DFT results

According to r²SCAN+U, Ni2HfO4 (space group P4/nmm) has a density of 8.67 g/cm³ and an energy above competing phases of 250 meV/atom.

According to DFT (r2SCAN), Ba3Cr2S7 (space group P21/m) has a density of 3.76 g/cm³, an energy above competing phases of 163 meV/atom and a cohesive energy of 4.32 eV/atom.

At the DFT (r2SCAN) level, ScGaN2 (space group Pmn21) shows a density of 5.17 g/cm³, an energy above competing phases of 50 meV/atom and a cohesive energy of 5.48 eV/atom.

According to DFT (r2SCAN), RbPO3 (space group P212121) has a density of 3.30 g/cm³, an energy above competing phases of -83 meV/atom and a cohesive energy of 4.98 eV/atom.

According to r²SCAN+rVV10, Na2RhSiSe5 (space group P-1) (spin polarisation off) has a density of 4.46 g/cm³, a cohesive energy of 3.58 eV/atom and a states at Fermi level of 0.499 per eV per atom.

At the r²SCAN+U level, CoAl2TiO6 (space group P63mc) shows a density of 4.24 g/cm³ and an energy above competing phases of 29 meV/atom.

According to DFT (r2SCAN), Ba4Zn3Fe2Ge3O16 (space group P21) has a density of 5.14 g/cm³, an energy above competing phases of 13 meV/atom and a cohesive energy of 5.06 eV/atom.

At the r²SCAN+rVV10 level, Nb2Ni3P4 (space group P2/m) shows a density of 6.24 g/cm³, an energy above competing phases of 85 meV/atom, a cohesive energy of 5.44 eV/atom and a states at Fermi level of 0.60 per eV per atom.

At the DFT (r2SCAN) level, Sc2MoO5 (space group P-1) shows a density of 4.75 g/cm³, an energy above competing phases of 97 meV/atom and a cohesive energy of 6.59 eV/atom.

At the DFT (r2SCAN) level, TiC8 (space group P6/mmm) shows a density of 2.97 g/cm³, an energy above competing phases of 343 meV/atom, a cohesive energy of 7.16 eV/atom and a states at Fermi level of 0.18 per eV per atom.

At the r²SCAN+U level, Li2Fe(O2)(PO4) (space group P21/m) shows a density of 3.30 g/cm³.

According to r²SCAN+rVV10, MgZn2Ga2P4 (space group R3m) (spin polarisation off) has a density of 3.97 g/cm³ and a cohesive energy of 3.28 eV/atom.

According to DFT (r2SCAN), Ta2V4InSn (space group P4/mmm) has a density of 9.95 g/cm³, an energy above competing phases of 35 meV/atom, a cohesive energy of 5.13 eV/atom and a states at Fermi level of 0.75 per eV per atom.

At the DFT (r2SCAN) level, CaBi2ZrS6 (space group P2/c) shows a density of 4.48 g/cm³, an energy above competing phases of 62 meV/atom and a cohesive energy of 4.19 eV/atom.

According to DFT (r2SCAN), NiPd6InTe (space group P4/mmm) has a density of 10.48 g/cm³, an energy above competing phases of 36 meV/atom, a cohesive energy of 4.09 eV/atom and a states at Fermi level of 0.29 per eV per atom.

According to r²SCAN+rVV10, Ga(HF2)F2 (space group P21/c) has a density of 3.87 g/cm³, an energy above competing phases of 18 meV/atom and a cohesive energy of 3.99 eV/atom.

At the r²SCAN+rVV10 level, Al2Te3 (space group C2/m) (no spin) shows a density of 4.36 g/cm³ and a cohesive energy of 3.50 eV/atom. When Al2Te3 (hexagonal) is measured, the density is 4.5 g/cm³ (298 K). When Al2Te3 (phase not stated) is measured, the cohesive energy is 3.36 eV per atom (heats of formation).

According to r²SCAN+rVV10, InBS3 (space group P61) has a density of 3.86 g/cm³, an energy above competing phases of 11 meV/atom and a cohesive energy of 4.25 eV/atom.

According to r²SCAN+rVV10, V2O5 (space group C2) has a density of 3.26 g/cm³ and a cohesive energy of 5.62 eV/atom. Experiment gives V2O5 (Pmmn) a cohesive energy of 5.68 eV per atom (atomization enthalpy at 298 K, from measured heats, thermochemical cycle). Experiment gives V2O5 (orthorhombic, Pmmn) a density of 3.35 g/cm³ (theoretical density).

At the DFT (r2SCAN) level, ZnHfMoO6 (space group P21/c) shows a density of 7.05 g/cm³, an energy above competing phases of 80 meV/atom and a cohesive energy of 5.90 eV/atom.

At the r²SCAN+rVV10 level, La2RuZn2Si3 (space group Amm2) shows a density of 6.29 g/cm³, a cohesive energy of 4.72 eV/atom and a states at Fermi level of 0.447 per eV per atom.

According to r²SCAN+U, Ni2Rh2O5 (space group P-3) has a density of 7.35 g/cm³ and an energy above competing phases of 71 meV/atom.

At the DFT (r2SCAN) level, ScAsO4 (space group I41/a) shows a density of 4.93 g/cm³, an energy above competing phases of 9 meV/atom and a cohesive energy of 5.47 eV/atom.

At the r²SCAN+rVV10 level, ZrMoO5 (space group P21/c) shows a density of 5.20 g/cm³, an energy above competing phases of 52 meV/atom and a cohesive energy of 6.53 eV/atom.